DFT results

YRh2GaGe (P4/nmm); MACE-MPA-0 (machine-learned potential); polycrystalline shear modulus in the Voigt-Reuss-Hill approximation 29.25 GPa; E_VRH 81.07 GPa; c11 151.3 GPa; c12 85.45 GPa; c13 110.4 GPa; c33 158.6 GPa
Fe3As2O8 (P-1); MACE-MPA-0 (machine-learned potential); polycrystalline shear modulus in the Voigt-Reuss-Hill approximation 26.62 GPa; E_VRH 69.75 GPa; isotropic Poisson ratio (VRH) 0.310; polycrystalline longitudinal sound velocity 4.750 km s⁻¹; transverse acoustic velocity vT in polycrystalline form 2.491 km s⁻¹; Debye temperature (elastic) 350.4 K
MnWC2 (P6_3/mmc); SevenNet-0 (machine-learned potential); polycrystalline shear modulus in the Voigt-Reuss-Hill approximation 101.0 GPa; E_VRH 272.9 GPa; c11 408.0 GPa; c12 246.8 GPa; c13 231.0 GPa; c33 546.1 GPa
RuAgF6 (P-31c); SevenNet-0 (machine-learned potential); polycrystalline shear modulus in the Voigt-Reuss-Hill approximation 6.33 GPa; E_VRH 15.72 GPa; c11 16.33 GPa; c12 5.08 GPa; c13 7.39 GPa; c33 20.47 GPa
ordered Mg2PdGa0.5Al0.5 (P-6m2); PET-OMat-S (machine-learned potential); polycrystalline shear modulus in the Voigt-Reuss-Hill approximation 40.96 GPa; E_VRH 104.0 GPa; c11 145.2 GPa; c12 66.88 GPa; c13 38.40 GPa; c33 112.5 GPa
Au4Sn2BiSb (Cccm); PET-MAD-S 1.6 (machine-learned potential); polycrystalline shear modulus in the Voigt-Reuss-Hill approximation 11.23 GPa; E_VRH 32.22 GPa; highest Gamma-point phonon wavenumber of the calculated cell 131.8 cm-1; total-energy difference E − E(ordered I4/mmm) 0.780 meV per atom; isotropic Poisson ratio (VRH) 0.434; polycrystalline longitudinal sound velocity 2.857 km s⁻¹
Ca2Pt2Al (Immm); PET-OMat-S (machine-learned potential); polycrystalline shear modulus in the Voigt-Reuss-Hill approximation 32.62 GPa; E_VRH 85.88 GPa; isotropic Poisson ratio (VRH) 0.317; polycrystalline longitudinal sound velocity 3.994 km s⁻¹; transverse acoustic velocity vT in polycrystalline form 2.070 km s⁻¹; Debye temperature (elastic) 247.3 K
Nb2Cr2CN2 (Imm2); SevenNet-0 (machine-learned potential); polycrystalline shear modulus in the Voigt-Reuss-Hill approximation 48.91 GPa; E_VRH 137.5 GPa; isotropic Poisson ratio (VRH) 0.405; polycrystalline longitudinal sound velocity 6.561 km s⁻¹; transverse acoustic velocity vT in polycrystalline form 2.619 km s⁻¹; Debye temperature (elastic) 397.5 K
ordered Cd0.25Hg0.75Te (R3m); r2SCAN; polycrystalline shear modulus in the Voigt-Reuss-Hill approximation 13.72 GPa; E_VRH 36.95 GPa; c11 62.82 GPa; c12 31.14 GPa; c13 26.65 GPa; c33 66.74 GPa
CdTa2Mo (P4/mmm); PET-MAD-S 1.6 (machine-learned potential); polycrystalline shear modulus in the Voigt-Reuss-Hill approximation 60.19 GPa; E_VRH 158.7 GPa; c11 226.4 GPa; c12 122.7 GPa; c13 125.4 GPa; c33 149.5 GPa
Y2SSe2 (C2/m); PET-MAD-S 1.6 (machine-learned potential); polycrystalline shear modulus in the Voigt-Reuss-Hill approximation 32.95 GPa; E_VRH 79.49 GPa; isotropic Poisson ratio (VRH) 0.206; polycrystalline longitudinal sound velocity 4.491 km s⁻¹; transverse acoustic velocity vT in polycrystalline form 2.732 km s⁻¹; Debye temperature (elastic) 297.1 K
NiPtCu6 (P4/mmm); PET-OMat-S (machine-learned potential); polycrystalline shear modulus in the Voigt-Reuss-Hill approximation 56.20 GPa; E_VRH 151.2 GPa; c11 260.7 GPa; c12 86.92 GPa; c13 142.6 GPa; c33 194.4 GPa
AgInGa5 (P4/mmm); PET-OMat-S (machine-learned potential) (remark: doubtful: it relaxed to a cell whose proportions differ from the given one's by over 8%); polycrystalline shear modulus in the Voigt-Reuss-Hill approximation 5.09 GPa; E_VRH 14.66 GPa; c11 43.32 GPa; c12 38.09 GPa; c13 35.41 GPa; c33 57.36 GPa
ordered Hg0.25Zn0.75S0.75Se0.25 (P3m1); PET-OMAD-S (machine-learned potential); polycrystalline shear modulus in the Voigt-Reuss-Hill approximation 22.24 GPa; E_VRH 59.95 GPa; c11 95.83 GPa; c12 48.29 GPa; c13 43.91 GPa; c33 130.9 GPa
ordered Cd0.625Mg0.375S0.875Te0.125 (Cm); PET-OMat-S (machine-learned potential); polycrystalline shear modulus in the Voigt-Reuss-Hill approximation 17.09 GPa; E_VRH 46.03 GPa; isotropic Poisson ratio (VRH) 0.347; polycrystalline longitudinal sound velocity 4.309 km s⁻¹; transverse acoustic velocity vT in polycrystalline form 2.087 km s⁻¹; Debye temperature (elastic) 235.4 K
TaAgCu4 (F-43m); SevenNet-l3i5 (machine-learned potential); polycrystalline shear modulus in the Voigt-Reuss-Hill approximation 41.25 GPa; E_VRH 114.1 GPa; c11 198.9 GPa; c12 142.9 GPa; c44 53.48 GPa; isotropic Poisson ratio (VRH) 0.382
MgCuZn2Se4 (I-42m); PET-OMat-S (machine-learned potential); polycrystalline shear modulus in the Voigt-Reuss-Hill approximation 15.50 GPa; E_VRH 42.41 GPa; c11 65.48 GPa; c12 46.53 GPa; c13 47.23 GPa; c33 68.86 GPa
YHfGe (I4/mmm); PET-MAD-S 1.6 (machine-learned potential); polycrystalline shear modulus in the Voigt-Reuss-Hill approximation 49.84 GPa; E_VRH 123.6 GPa; c11 123.3 GPa; c12 62.53 GPa; c13 47.65 GPa; c33 151.0 GPa
CoNiCu (P4/nmm); MACE-MPA-0 (machine-learned potential); polycrystalline shear modulus in the Voigt-Reuss-Hill approximation 89.37 GPa; E_VRH 231.4 GPa; c11 315.4 GPa; c12 79.99 GPa; c13 152.4 GPa; c33 296.5 GPa
Pd5TlSb (P4/mmm); PET-OMAD-S (machine-learned potential); polycrystalline shear modulus in the Voigt-Reuss-Hill approximation 46.08 GPa; E_VRH 125.2 GPa; c11 186.3 GPa; c12 118.0 GPa; c13 131.8 GPa; c33 189.9 GPa
MgYRh2Ga2 (P-3m1); MACE-MPA-0 (machine-learned potential); polycrystalline shear modulus in the Voigt-Reuss-Hill approximation 39.50 GPa; E_VRH 103.2 GPa; c11 172.6 GPa; c12 76.66 GPa; c13 55.29 GPa; c33 109.6 GPa
BaTlO3 (Pm-3m); MACE-MPA-0 (machine-learned potential); polycrystalline shear modulus in the Voigt-Reuss-Hill approximation 33.54 GPa; E_VRH 87.73 GPa; c11 132.0 GPa; c12 48.23 GPa; c44 28.90 GPa; isotropic Poisson ratio (VRH) 0.308
MgV3N (Pm-3m); PET-OMat-S (machine-learned potential); polycrystalline shear modulus in the Voigt-Reuss-Hill approximation 40.50 GPa; E_VRH 112.3 GPa; c11 220.0 GPa; c12 138.1 GPa; c44 40.20 GPa; isotropic Poisson ratio (VRH) 0.387
Hf6RuTeSe (P-6); PET-OMat-S (machine-learned potential); polycrystalline shear modulus in the Voigt-Reuss-Hill approximation 46.87 GPa; E_VRH 124.0 GPa; c11 163.7 GPa; c12 92.64 GPa; c13 90.39 GPa; c33 174.4 GPa
ordered Ga0.4Al0.6As0.8Sb0.2 (Imm2); PET-OMat-S (machine-learned potential); polycrystalline shear modulus in the Voigt-Reuss-Hill approximation 36.62 GPa; E_VRH 91.34 GPa; isotropic Poisson ratio (VRH) 0.247; empirically predicted hardness HV 5.529 GPa; polycrystalline longitudinal sound velocity 5.045 km s⁻¹; transverse acoustic velocity vT in polycrystalline form 2.923 km s⁻¹
Ca3PbH2 (Cmcm); SevenNet-l3i5 (machine-learned potential); polycrystalline shear modulus in the Voigt-Reuss-Hill approximation 18.20 GPa; E_VRH 46.22 GPa; isotropic Poisson ratio (VRH) 0.270; polycrystalline longitudinal sound velocity 3.803 km s⁻¹; transverse acoustic velocity vT in polycrystalline form 2.135 km s⁻¹; Debye temperature (elastic) 249.3 K
Cu2HgSiSe4 (I-42m); r2SCAN; polycrystalline shear modulus in the Voigt-Reuss-Hill approximation 25.66 GPa; E_VRH 68.23 GPa; c11 90.21 GPa; c12 56.78 GPa; c13 56.04 GPa
ZrRhGa (P-62m); SevenNet-l3i5 (machine-learned potential); polycrystalline shear modulus in the Voigt-Reuss-Hill approximation 21.93 GPa; E_VRH 62.61 GPa; c11 197.7 GPa; c12 157.3 GPa; c13 130.5 GPa; c33 137.1 GPa
Cd2SSe (P3m1); SevenNet-l3i5 (machine-learned potential); polycrystalline shear modulus in the Voigt-Reuss-Hill approximation 14.85 GPa; E_VRH 40.52 GPa; c11 70.05 GPa; c12 41.96 GPa; c13 35.55 GPa; c33 80.47 GPa
Cu2ZnCl4 (I-42m); MACE-MPA-0 (machine-learned potential); polycrystalline shear modulus in the Voigt-Reuss-Hill approximation 9.46 GPa; E_VRH 23.61 GPa; c11 22.98 GPa; c12 8.63 GPa; c13 13.30 GPa; c33 25.59 GPa
carbon dioxide (P4_2/mnm); rVV10; polycrystalline shear modulus in the Voigt-Reuss-Hill approximation 4.58 GPa; E_VRH 11.90 GPa; c11 11.32 GPa; c12 8.66 GPa; c13 8.89 GPa; vs experimental value: CO2 (solid, Pa-3): Young's modulus = 13.12 GPa (80 K)
MnNiSn (Cmcm); PET-OMat-S (machine-learned potential); polycrystalline shear modulus in the Voigt-Reuss-Hill approximation 25.70 GPa; E_VRH 71.02 GPa; highest Gamma-point phonon wavenumber of the calculated cell 248.5 cm-1; isotropic Poisson ratio (VRH) 0.382; polycrystalline longitudinal sound velocity 3.978 km s⁻¹; transverse acoustic velocity vT in polycrystalline form 1.740 km s⁻¹